We ran ωB97X-D3(BJ) on gaseous Cr(CO)4(SMe2)⁺ (doublet, cation of: tetracarbonyl(dimethyl sulfide)chromium) (remark: a ground state's spin is unsure) and found that its Hirshfeld charge on the Cr atom is 0.34 e, its least positive Hirshfeld charge on one carbonyl ligand is 0.03 e, its most positive Hirshfeld charge on one carbonyl ligand is 0.12 e, its Hirshfeld charge on the dimethyl sulfide ligand is 0.39 e, its Hirshfeld spin population on the Cr atom is 0.92 and its lowest Hirshfeld spin population on one carbonyl ligand is -0.03.

We ran ωB97X-D3(BJ) on gaseous Cr(C6H6)(CO)3⁺ (doublet, cation of: (benzene)tricarbonylchromium) and found that its Hirshfeld charge on the Cr atom is 0.33 e, its Hirshfeld charge on the benzene ligand is 0.51 e, its least positive Hirshfeld charge on one carbonyl ligand is 0.04 e, its most positive Hirshfeld charge on one carbonyl ligand is 0.06 e, its Hirshfeld spin population on the Cr atom is 0.82 and its Hirshfeld spin population on the benzene ligand is 0.06.